Calculated properties

| Formula | System | Method | Remark | Result |
|---|---|---|---|---|
| vertically stacked bilayer of HfSSe over ZrS$_{2}$ (HfSSe ordered S-Hf-Se from below) at the midway point between AbC AcB and AbC BaC stacking | stacking listed bottom to top, anions in uppercase, layers strained to a common in-plane lattice constant | rev-vdW-DF2 | not checked against measurements; sensitive to the choice of valence shells | energy measured from that of the AbC AcB stacking sequence 12.50 meV per unit cell; vertical distance between the nearest atomic planes of adjacent layers 3.087 Å |
| vertically stacked bilayer of HfSSe over HfS$_{2}$ (HfSSe ordered S-Hf-Se from below) at the midway point between AbC AcB and AbC BaC stacking | stacking listed bottom to top, anions in uppercase, layers strained to a common in-plane lattice constant | rev-vdW-DF2 | not checked against measurements; sensitive to the choice of valence shells | energy measured from that of the AbC AcB stacking sequence 11.14 meV per unit cell; vertical distance between the nearest atomic planes of adjacent layers 3.104 Å |
| antiparallel MgCl$_{2}$/PtS$_{2}$ heterobilayer with AbC BaC stacking (MgCl$_{2}$ on top) | stacking listed bottom to top, anions in uppercase, layers strained to a common in-plane lattice constant | HSE06-D3(BJ) on r2SCAN+rVV10 geometries | not checked against measurements; sensitive to the layer spacing, which this method didn't relax | energy measured from that of the AbC AcB stacking sequence 3.68 meV per unit cell |
| a bilayer of SnSSe (Se-Sn-S from the bottom) on ZrS2 with its upper layer shifted 1/6 of the cell's long diagonal from AbC CbA stacking | sites lettered from the bottom, anions in capitals, strained to a common lattice, AbC AcB is at 1/3 | r2SCAN+rVV10 | not checked against measurements | energy measured from that of the AbC AcB stacking sequence 45.14 meV per unit cell; vertical distance between the nearest atomic planes of adjacent layers 3.429 Å; out-of-plane potential difference (top minus bottom, in vacuum) -214.5 mV |
| anti-aligned MgCl$_{2}$ bilayer with a lateral offset midway between those of AbC AcB and AbC BaC stacking | site order: bottom to top, uppercase = anion | r2SCAN+rVV10 | not checked against measurements | energy measured from that of the AbC AcB stacking sequence 9.72 meV per unit cell; vertical distance between the nearest atomic planes of adjacent layers 3.215 Å |
| vertically stacked bilayer of SnSSe over ZrSe$_{2}$ (SnSSe ordered Se-Sn-S from below) at the midway point between AbC AcB and AbC BaC stacking | stacking listed bottom to top, anions in uppercase, layers strained to a common in-plane lattice constant | rev-vdW-DF2 | not checked against measurements; sensitive to the choice of valence shells | energy measured from that of the AbC AcB stacking sequence 24.47 meV per unit cell; vertical distance between the nearest atomic planes of adjacent layers 3.145 Å |
| vertically stacked bilayer of PtSSe over ZrS$_{2}$ (PtSSe ordered S-Pt-Se from below) at the midway point between AbC AcB and AbC BaC stacking | stacking listed bottom to top, anions in uppercase, layers strained to a common in-plane lattice constant | rev-vdW-DF2 | not checked against measurements; sensitive to the choice of valence shells | energy measured from that of the AbC AcB stacking sequence 19.98 meV per unit cell; vertical distance between the nearest atomic planes of adjacent layers 3.007 Å |
| antiparallel MgBr$_{2}$/HfSe$_{2}$ heterobilayer with AbC BaC stacking (MgBr$_{2}$ on top) | stacking listed bottom to top, anions in uppercase, layers strained to a common in-plane lattice constant | r2SCAN+rVV10 | not checked against measurements | energy measured from that of the AbC AcB stacking sequence 6.46 meV per unit cell; vertical distance between the nearest atomic planes of adjacent layers 3.305 Å; out-of-plane potential difference (top minus bottom, in vacuum) 74.1 mV; interlayer shear frequency ω$_{S}$ in the rigid-layer model 12.1 1/cm; LB mode frequency (rigid-layer approximation) 28.4 1/cm; 2D electron density lost by the bottom layer to the top layer -1.69 ×10¹² cm⁻² |